Calculated properties

ωB97X-D3(BJ) run on gaseous RhH(PF3)2⁺, doublet, cation of: hydridobis(trifluorophosphine)rhodium finished: E_ZPE = 0.799 eV